optB88-vdW on rev-vdW-DF2 geometries gives an ordered monolayer of the alkyne C8H6 (R-C≡CH → RCC* + ½ H2, R = phenyl) on clean Rh(111) (4.6 × 10¹⁴ molecules/cm², 2 per cell) (remark: not checked against measurements) a per-molecule reaction energy ΔEr (from the uncoated surface and gaseous reactant, ΔEr < 0 favorable) of -2.19 eV.
optB88-vdW on rev-vdW-DF2 geometries predicts that an ordered monolayer of the phosphonic acid C6H6F9O3P (R-PO(OH)2 → RPO3H* + H*, R = 1H,1H,2H,2H-perfluorohexyl, H* on a surface anion) on pristine AlN(10-10) (3.24 × 10¹⁴ molecules/cm², 1 per cell) (remark: not checked against measurements; protons moved, so the layer isn't quite the equation's product) has a per-molecule reaction energy ΔEr (from the uncoated surface and gaseous reactant, ΔEr < 0 favorable) of -7.45 eV.
optB88-vdW on rev-vdW-DF2 geometries gives an ordered monolayer of the silanetriol C11H27NO3Si (O-H* + R-Si(OH)3 → O-Si(OH)2R* + H2O, R = 11-aminoundecyl) on hydroxylated (0001) surface of α-Al2O3 with a bridging OH coverage of 15.3 per nm² (5.11 × 10¹⁴ molecules/cm², 1 per cell) (remark: not checked against measurements; the silanes aren't cross-linked) a per-molecule reaction energy ΔEr (from the uncoated surface and gaseous reactant, ΔEr < 0 favorable) of -1.36 eV.
rev-vdW-DF2 predicts that an ordered monolayer of the carboxylic acid C7H6O2 (R-COOH → RCOO* + H*, R = phenyl, H* on a surface anion) on clean (001) surface of monoclinic ZrO2 (2.48 × 10¹⁴ molecules/cm², 2 per cell) (remark: not checked against measurements; the surface may rebuild to a lower form; includes a rearrangement of the surface) has a per-molecule reaction energy ΔEr (from the uncoated surface and gaseous reactant, ΔEr < 0 favorable) of -2.71 eV and an area-normalized reaction energy with respect to the uncoated substrate and the vapor (negative values favorable) of -6.7 eV/nm².
rev-vdW-DF2 predicts that an ordered monolayer of the thiol C8H18S (R-SH → RS* + ½ H2, R = octyl) on clean Ni(111) (4.81 × 10¹⁴ molecules/cm², 1 per cell) (remark: not checked against measurements) has a per-molecule reaction energy ΔEr (from the uncoated surface and gaseous reactant, ΔEr < 0 favorable) of -2.24 eV, an area-normalized reaction energy with respect to the uncoated substrate and the vapor (negative values favorable) of -10.8 eV/nm² and a work function of the bare surface of 5.36 eV.
rev-vdW-DF2 predicts that an ordered monolayer of the amine C8H19N (R-NH2 → RNH2*, R = octyl) on bare tetragonal SrTiO3(001), TiO2-ended (4.95 × 10¹⁴ molecules/cm², 3 per cell) (remark: not checked against measurements) has a per-molecule reaction energy ΔEr (from the uncoated surface and gaseous reactant, ΔEr < 0 favorable) of -1.62 eV and an area-normalized reaction energy with respect to the uncoated substrate and the vapor (negative values favorable) of -8.0 eV/nm².
BEEF-vdW on rev-vdW-DF2 geometries predicts that an ordered monolayer of the carboxylic acid C7H5F9O2 (R-COOH → RCOO* + ½ H2, R = 1H,1H,2H,2H-perfluorohexyl) on clean Ir(111) (2.24 × 10¹⁴ molecules/cm², 1 per cell) (remark: not checked against measurements; a thicker slab probably binds a little more strongly) has a per-molecule reaction energy ΔEr (from the uncoated surface and gaseous reactant, ΔEr < 0 favorable) of -0.86 eV.
r2SCAN+rVV10 on rev-vdW-DF2 geometries gives an ordered monolayer of the phosphonic acid C6H2F5O3P (R-PO(OH)2 → RPO3H* + ½ H2, R = pentafluorophenyl) on pristine NiAl(110) (3.46 × 10¹⁴ molecules/cm², 2 per cell) (remark: not checked against measurements) a per-molecule reaction energy ΔEr (from the uncoated surface and gaseous reactant, ΔEr < 0 favorable) of -2.58 eV and a work function of the bare surface of 4.88 eV.
rev-vdW-DF2 predicts that an ordered monolayer of C6H6O (R-OH → RO* + H*, R = phenyl, H* on a surface anion) on bare rutile TiO2(110) (3.49 molecules per nm², 2 per cell) (remark: not checked against measurements; sensitive to the slab's thickness) has a per-molecule reaction energy ΔEr (from the uncoated surface and gaseous reactant, ΔEr < 0 favorable) of -1.42 eV and an area-normalized reaction energy with respect to the uncoated substrate and the vapor (negative values favorable) of -4.9 eV/nm².